When a Zn atom (bonded to 4 O; 3.67 Å from the defect) at interstitial H (charge -1; as H on metal; nearest metals Zn at 1.6 Å, In at 2.2 Å, Ga at 2.2 Å, Ga at 3.3 Å and Zn at 3.6 Å) in amorphous In-Ga-Zn-O (In:Ga:Zn = 1:2:1) is calculated with DFT (r2SCAN) (remark: not checked against measurements; a learned potential made the glass; usually not the lowest form at this charge; includes a lasting rearrangement of the glass; without the cell's charged background, about 0.2 eV higher per unit of positive charge; with the core hole its sign may differ), the initial-state Zn 1s binding-energy shift (relative to its element's mean in the defect-free film) is -0.28 eV and the initial-state Zn 1s binding-energy shift (relative to the same atom without the defect) is -0.13 eV.
We ran DFT (r2SCAN) on a Zn atom (bonded to 5 O; 3.22 Å from the defect) at interstitial H (charge +1; as a hydroxyl; nearest metals Ga at 2.3 Å, Zn at 2.4 Å, Ga at 2.8 Å, In at 3.1 Å and Zn at 3.2 Å) in amorphous In-Ga-Zn oxide (In:Ga:Zn = 4:2:3) (remark: not checked against measurements; a learned potential made the glass; without the cell's charged background, about 0.2 eV higher per unit of positive charge; with the core hole its sign may differ) and found that its initial-state Zn 1s binding-energy shift (relative to its element's mean in the defect-free film) is -0.72 eV and its initial-state Zn 1s binding-energy shift (relative to the same atom without the defect) is 0.02 eV.
When a Zn atom (bonded to 5 O; 2.50 Å from the defect) at interstitial H (charge -1; as H on metal; nearest metals In at 1.8 Å, Zn at 2.0 Å, Zn at 2.5 Å, Ga at 3.2 Å and Zn at 3.2 Å) in amorphous InGaZnO4 (cooled at 270 K/ps) is calculated with DFT (r2SCAN) (remark: not checked against measurements; a learned potential made the glass; usually not the lowest form at this charge; includes a lasting rearrangement of the glass; without the cell's charged background, about 0.2 eV higher per unit of positive charge; with the core hole its sign may differ), the initial-state Zn 1s binding-energy shift (relative to its element's mean in the defect-free film) is -0.65 eV and the initial-state Zn 1s binding-energy shift (relative to the same atom without the defect) is -0.56 eV.
We ran DFT (r2SCAN) on a Zn atom (bonded to 4 O; 2.87 Å from the defect) at interstitial H (charge -1; as H on metal; nearest metals Zn at 1.7 Å, Zn at 1.8 Å, Ga at 2.2 Å, Zn at 2.9 Å and Zn at 3.1 Å) in amorphous In-Ga-Zn-O (In:Ga:Zn = 1:1:2) (remark: not checked against measurements; a learned potential made the glass; usually not the lowest form at this charge; includes a lasting rearrangement of the glass; without the cell's charged background, about 0.2 eV higher per unit of positive charge; with the core hole its sign may differ) and found that its initial-state Zn 1s binding-energy shift (relative to its element's mean in the defect-free film) is -0.42 eV and its initial-state Zn 1s binding-energy shift (relative to the same atom without the defect) is 0.11 eV.
We ran DFT (r2SCAN) on a Zn atom (bonded to 4 O; 2.95 Å from the defect) at an O vacancy (charge 0; the missing O was bonded to 4 Zn; nearest metals Zn at 1.7 Å, Zn at 1.9 Å, Zn at 2.1 Å, Zn at 2.8 Å and Zn at 2.9 Å) in amorphous In-Zn oxide (In:Zn = 1:5) (remark: not checked against measurements; a learned potential made the glass; it may ionize in a larger cell; with the core hole its sign may differ) and found that its initial-state Zn 1s binding-energy shift (relative to its element's mean in the defect-free film) is -0.38 eV and its initial-state Zn 1s binding-energy shift (relative to the same atom without the defect) is -0.04 eV.
We ran DFT (r2SCAN) on a Zn atom (bonded to 4 O; to 5 O without the defect; 2.41 Å from the defect) at an O vacancy (charge +2; the missing O was bonded to 3 In and 2 Zn; nearest metals Zn at 2.2 Å, In at 2.4 Å, In at 2.4 Å, Zn at 2.4 Å and In at 2.6 Å) in amorphous In-Zn oxide (In:Zn = 1:2) (remark: not checked against measurements; a learned potential made the glass; without the cell's charged background, about 0.2 eV higher per unit of positive charge; with the core hole its sign may differ) and found that its initial-state Zn 1s binding-energy shift (relative to its element's mean in the defect-free film) is 0.13 eV and its initial-state Zn 1s binding-energy shift (relative to the same atom without the defect) is 0.24 eV.
When a Zn atom (bonded to 4 O; 3.19 Å from the defect) at an O vacancy holding one H (charge -1; as H on metal; the missing O was bonded to 4 Zn; nearest metals Zn at 1.1 Å, Zn at 1.6 Å, Zn at 2.2 Å, Zn at 3.2 Å and Zn at 3.3 Å) in amorphous In-Ga-Zn-O (In:Ga:Zn = 1:1:4) is calculated with DFT (r2SCAN) (remark: not checked against measurements; a learned potential made the glass; metals trap two of the electrons, and in HSE06 such forms are almost never as stable as charge +1; includes a lasting rearrangement of the glass; without the cell's charged background, about 0.2 eV higher per unit of positive charge; with the core hole its sign may differ), the initial-state Zn 1s binding-energy shift (relative to its element's mean in the defect-free film) is -0.07 eV and the initial-state Zn 1s binding-energy shift (relative to the same atom without the defect) is 0.16 eV.
We ran DFT (r2SCAN) on a Zn atom (bonded to 4 O; 3.55 Å from the defect) at an O vacancy holding two H (charge +2; as one H on metal and a hydroxyl; the missing O was bonded to 2 Ga and 1 Zn; nearest metals Ga at 1.9 Å, Ga at 2.0 Å, Zn at 2.9 Å, Ga at 3.3 Å and Ga at 3.3 Å) in amorphous In-Ga-Zn oxide (In:Ga:Zn = 1:3:2) (remark: not checked against measurements; a learned potential made the glass; without the cell's charged background, about 0.2 eV higher per unit of positive charge; with the core hole its sign may differ) and found that its initial-state Zn 1s binding-energy shift (relative to its element's mean in the defect-free film) is 0.71 eV and its initial-state Zn 1s binding-energy shift (relative to the same atom without the defect) is 0.36 eV.